Calculated properties

AlN(112̄0) (clean surface), reaction PH3(g) → PH2* + H* (dissociative adsorption; PH2 goes to the Al atom and H to the N atom) at two bonded surface atoms (bare Al and bare N), 1.07 nm² cell / r2SCAN+rVV10 / TS bond length of the new P-Al bond 2.40 Å / TS bond length of the new H-N bond 1.49 Å / TS bond length of the scissile P-H bond 1.66 Å / lower bound on the magnitude of the TS imaginary frequency 1256 cm-1